Computed values

interstitial C near the interface of SiO2 on the polar faces of 4H-SiC (model 3), 5.0 Å into the amorphous SiO2 from interface 2, the C face, (000-1), of 4H-SiC against SiO2, bonded to 1 O + 1 Si at charge +2, bonded to 1 O + 2 Si at charge -2 | HSE06 (remark: one site in one model; includes a wider rearrangement of the stack; not converged with the cell's size; this method missed its lab check) | spacing of the (q/q−1) and (q+1/q) charge transition levels, U_eff = ε(q/q−1) − ε(q+1/q), at q = +1 -0.29 eV